{"compound": "Li2CaPbBr6", "space_group": "R3, #146", "method": "r2SCAN+rVV10", "ΔE(VB1–VB2) [eV]": 0.48}
{"compound": "C10H10Br4I2N2O2U", "space_group": "P-1", "method": "r2SCAN+rVV10", "ΔE(VB1–VB2) [eV]": 0.00}
{"compound": "K4SnTe2Se2", "space_group": "Pnma", "method": "r2SCAN+rVV10", "ΔE(VB1–VB2) [eV]": 0.03}
{"compound": "BaGe2As2", "space_group": "P42mc, #105", "method": "r2SCAN+rVV10", "ΔE(VB1–VB2) [eV]": 0.74}
{"compound": "LiBeAs", "space_group": "P4/nmm", "method": "r²SCAN", "ΔE(VB1–VB2) [eV]": 0.00}
{"compound": "K2AuH5", "space_group": "I4mm", "method": "r²SCAN", "ΔE(VB1–VB2) [eV]": 2.41}
{"compound": "Rb2U3ZrO12", "space_group": "R-3m, #166", "method": "r²SCAN", "ΔE(VB1–VB2) [eV]": 0.05}
{"compound": "RbTl4Br2Cl3", "space_group": "Immm, #71", "method": "r2SCAN+rVV10", "ΔE(VB1–VB2) [eV]": 0.09}
{"compound": "KCdPS4", "space_group": "P21/m, #11", "method": "r2SCAN+rVV10", "ΔE(VB1–VB2) [eV]": 0.01}
{"compound": "KLaGeS4", "space_group": "P21, #4", "method": "r2SCAN+rVV10", "ΔE(VB1–VB2) [eV]": 0.24}
{"compound": "Ca2SBr2", "space_group": "R-3m", "method": "r2SCAN+rVV10", "ΔE(VB1–VB2) [eV]": 0.03}
{"compound": "Mg2InPN4", "space_group": "Pmn21, #31", "method": "r²SCAN", "ΔE(VB1–VB2) [eV]": 0.37}
{"compound": "Ba2YPaO6", "space_group": "C2/m, #12", "method": "r²SCAN", "ΔE(VB1–VB2) [eV]": 0.01}
{"compound": "CaAg2ZrF8", "space_group": "Pmmm, #47", "method": "r²SCAN", "ΔE(VB1–VB2) [eV]": 0.01}
{"compound": "C6H8N2O6", "space_group": "C2/c, #15", "method": "r2SCAN+rVV10", "ΔE(VB1–VB2) [eV]": 0.00}
{"compound": "rocksalt BaO", "method": "r2SCAN+rVV10", "ΔE(VB1–VB2) [eV]": 0.17}